Simulation summary

compound & space group & measured & method & result \\
\hline
monoclinic AlGaYN$_{3}$ & No. 9 & - & r2SCAN & density ρ 4.92 g/cm3; energy above the lowest-energy combination of other phases 104 meV atom⁻¹; atomization energy per atom 5.46 eV/atom \\
MgVO3 & Cmcm & - & r²SCAN+U & density ρ 2.95 g/cm3; energy above the lowest-energy combination of other phases -1 meV atom⁻¹ \\
cubic Ga$_{3}$MgK$_{2}$F$_{12}$ & No. 224 & - & r2SCAN & density ρ 3.65 g/cm3; energy above the lowest-energy combination of other phases 133 meV atom⁻¹; atomization energy per atom 4.20 eV/atom; DOS(E$_{F}$) 0.09 per eV per atom \\
Sr3Mg6Sn2Si3 & P63/m & - & r2SCAN & density ρ 3.43 g/cm3; energy above the lowest-energy combination of other phases 102 meV atom⁻¹; atomization energy per atom 2.95 eV/atom \\
tetragonal Be$_{2}$Os$_{2}$Sr & No. 139 & - & r2SCAN & density ρ 9.15 g/cm3; atomization energy per atom 4.93 eV/atom; DOS(E$_{F}$) 0.565 per eV per atom \\
orthorhombic Au$_{2}$PtSc$_{3}$Si$_{2}$Sb & No. 44 & - & r2SCAN & density ρ 8.26 g/cm3; energy above the lowest-energy combination of other phases 48 meV atom⁻¹; atomization energy per atom 4.98 eV/atom \\
tetragonal Sn$_{4}$Au$_{4}$Hf$_{3}$ & No. 121 & - & r2SCAN & density ρ 11.32 g/cm3; energy above the lowest-energy combination of other phases -35 meV atom⁻¹; atomization energy per atom 4.60 eV/atom \\
orthorhombic Ta$_{2}$CaKO$_{6}$ & No. 31 & - & r2SCAN & density ρ 7.12 g/cm3; energy above the lowest-energy combination of other phases 45 meV atom⁻¹; atomization energy per atom 6.61 eV/atom; DOS(E$_{F}$) 0.19 per eV per atom \\
tetragonal In$_{2}$ON & No. 123 & - & r2SCAN & density ρ 7.85 g/cm3; energy above the lowest-energy combination of other phases 400 meV atom⁻¹; atomization energy per atom 3.53 eV/atom; DOS(E$_{F}$) 0.26 per eV per atom \\
rhombohedral MoW$_{3}$Te$_{2}$Se$_{6}$ & No. 160 & - & r²SCAN+rVV10 & density ρ 8.61 g/cm3; energy above the lowest-energy combination of other phases 28 meV atom⁻¹; atomization energy per atom 4.85 eV/atom \\
monoclinic V$_{2}$Ni$_{2}$O$_{7}$ & No. 12 & - & r²SCAN+U & density ρ 4.24 g/cm3; energy above the lowest-energy combination of other phases 51 meV atom⁻¹ \\
rhombohedral Ti$_{4}$SiC$_{3}$ & No. 166 & Ti4SiC3 (P63/mmc): density = 4.59 g/cm³ (theoretical density from lattice parameters) & r2SCAN & density ρ 4.60 g/cm3; energy above the lowest-energy combination of other phases 12 meV atom⁻¹; atomization energy per atom 6.71 eV/atom; DOS(E$_{F}$) 0.20 per eV per atom \\